Calculated properties

[DFT (r2SCAN)] C on O's site in a stack of amorphous HfO2 between Ti3AlC(001) electrodes, in the electrode's outer plane at interface 1, at a site bonded to 1 Al + 2 Hf, 7.2×10¹³ per cm² (remark: one site in one model; the defect moves or rebonds away from this site): C–Ti bond length, the shortest bond of the C atom = 2.07 Å, Bader effective charge of the C atom (negative = electrons gained) = -2.58 e
[DFT (r2SCAN)] C-for-N substitution in a monoclinic HfO2(010) stack with TiN(001) electrodes on both sides and 3.7 extra O per nm², electrode termination layer at interface 1, number of Ti neighbours = 5, sheet density 9.4×10¹³/cm² (remark: one site in one model): C–Ti bond length, the shortest bond of the C atom = 2.08 Å, Bader effective charge of the C atom (negative = electrons gained) = -1.74 e